Calculated properties

[r²SCAN] tetragonal MnNaAs [No. 129], Na(As)^0, pure-element reservoirs, 24-atom supercell (remark: doubtful: it includes the strain energy of another functional's geometry): energy of formation = 4.56 eV
[r²SCAN] monoclinic Ta5Sc5Ge6 [No. 6], V(Sc)^0 (site 4 of 4), pure-element reservoirs, 32-atom supercell: energy of formation = 2.73 eV
[GGA-PBE] rutile NiF2 [No. 136], F(i)^0, supercell of 24 atoms, under nickel-rich conditions (remark: doubtful): energy of formation = 3.41 eV
[DFT-LDA] tetragonal MnNa4N2S [No. 123], V(Na)^0 (10-fold site), pure-element reservoirs, 32-atom supercell (remark: doubtful: it includes the strain energy of another functional's geometry): energy of formation = 0.64 eV
[SevenNet-l3i5+D3(BJ) (machine-learned potential)] trigonal AlIn5N6 [No. 156], V(In)^0 (site 2 of 5), pure-element reservoirs, 36-atom supercell: energy of formation = 6.75 eV
[GGA-PBEsol] monoclinic SrBaSi4 [No. 10], V(Si)^0 (site 1 of 2), pure-element reservoirs, 24-atom supercell: energy of formation = 0.97 eV
[GGA-PBEsol] monoclinic Ti3CN2 [No. 12], V(Ti)^0 (site 3 of 4), pure-element reservoirs, 36-atom supercell: energy of formation = 5.70 eV
[SCAN] monoclinic Ga2InAs3 [No. 8], V(As)^0 (next to 2 Ga and 2 In), pure-element reservoirs, 30-atom supercell (remark: doubtful: it includes the strain energy of another functional's geometry): energy of formation = 3.01 eV
[SevenNet-0 (machine-learned potential)] monoclinic Ge3SiO8 [No. 12], V(Ge)^0 (site 1 of 2), pure-element reservoirs, 48-atom supercell: energy of formation = 11.53 eV
[GGA-PBE] LiPS3 [C2/m], neutral S-on-Li antisite, 30-atom cell, from the pure elements: energy of formation = 4.23 eV
[PET-OMAD-S (machine-learned potential)] trigonal Al3CuAg2 [No. 156], Cu(Al)^0 (next to 3 Ag and 9 Al), pure-element reservoirs, 24-atom supercell: energy of formation = -0.08 eV
[GGA-PBE] rhombohedral GeSi5N8 [No. 166], V(N)^0 (next to 4 Si), pure-element reservoirs, 28-atom supercell: energy of formation = 4.91 eV
[GGA-PBEsol] hexagonal TiO2 [No. 180], V(O)^0, supercell of 27 atoms, under oxygen-rich conditions: energy of formation = 6.10 eV
[PET-OMat-S (machine-learned potential)] B32 AlLi, Li(i)^0, supercell of 32 atoms, under aluminum-rich conditions: energy of formation = 1.95 eV
[GGA-PBE] NaLiTaNbO6 [R3], neutral Li vacancy, 40-atom cell, from the pure elements (remark: doubtful: it includes the strain energy of another functional's geometry): energy of formation = 5.46 eV
[GGA-PBEsol] trigonal Zn6S5Se [No. 156], V(S)^0 (site 2 of 5), pure-element reservoirs, 36-atom supercell: energy of formation = 3.65 eV
[r²SCAN] orthorhombic TiZrPb2O6 [No. 25], V(O)^0 (next to 1 Ti and 1 Zr), pure-element reservoirs, 30-atom supercell (remark: doubtful: it includes the strain energy of another functional's geometry): energy of formation = 5.48 eV
[GGA-PBEsol] trigonal Al2GaAs3 [No. 156], V(As)^0 (next to 3 Al and 1 Ga), pure-element reservoirs, 24-atom supercell: energy of formation = 3.59 eV
[PBEsol+D3] Al2TeSe [R3m], neutral Te vacancy, 28-atom cell, from the pure elements (remark: doubtful: it includes the strain energy of another functional's geometry): energy of formation = 1.86 eV
[SevenNet-0 (machine-learned potential)] HfZrSe2Te2 [P-3m1], neutral Se vacancy, 24-atom cell, from the pure elements (remark: doubtful: it includes the strain energy of another functional's geometry): energy of formation = 2.52 eV
[revPBE] WMo2S2Se4, neutral W-on-Se antisite (next to 1 Mo and 2 W) in a sheet, 27-atom cell, from the pure elements (remark: doubtful: it includes the strain energy of another functional's geometry): energy of formation = 5.98 eV
[MACE-MPA-0+D3(BJ) (machine-learned potential)] trigonal In3P2As [No. 156], V(In)^0 (next to 3 As and 1 P), pure-element reservoirs, 24-atom supercell: energy of formation = 2.32 eV
[GGA-PBEsol] SnGeO4 [Pmn21], neutral Ge vacancy, 24-atom cell, from the pure elements: energy of formation = 11.64 eV
[GGA-PBE] BaLiAgGeSe4 [I-4], neutral Se-on-Ge antisite, 32-atom cell, from the pure elements (remark: doubtful: it includes the strain energy of another functional's geometry): energy of formation = 2.23 eV
[GGA-PBEsol] TiVCo2Si2 [Pmn21], neutral Si-on-Co antisite (site 2 of 2), 24-atom cell, from the pure elements (remark: doubtful: it includes the strain energy of another functional's geometry): energy of formation = 0.60 eV
[GGA-PBE] alpha-quartz SiO2, O(i)^0, supercell of 27 atoms, under oxygen-rich conditions (remark: doubtful: it includes the strain energy of another functional's geometry): energy of formation = 2.42 eV
[PBE+D3(BJ)] trigonal VTiI6 [No. 162], v(I)^0, pure-element reservoirs, 24-atom supercell: energy of formation = 2.15 eV
[GGA-PBEsol] BaSi6N8O [Imm2], neutral Si vacancy (next to 3 N and 1 O), 32-atom cell, from the pure elements: energy of formation = 11.77 eV
[GGA-PBEsol] trigonal AlGaB2N4 [No. 156], Al(B)^0 (4-fold site), pure-element reservoirs, 32-atom supercell (remark: doubtful: it includes the strain energy of another functional's geometry): energy of formation = -0.32 eV
[r²SCAN] ScGaAl2N4 [Pm], neutral Al vacancy (site 2 of 2), 32-atom cell, from the pure elements: energy of formation = 9.07 eV
[GGA-PBEsol] Cu2Mg Laves phase, Mg(Cu)^0, supercell of 24 atoms, under copper-rich conditions: energy of formation = 0.92 eV
[GGA-PBEsol] rutile CrO2 [No. 136], V(Cr)^0, supercell of 24 atoms, under oxygen-rich conditions: energy of formation = 0.37 eV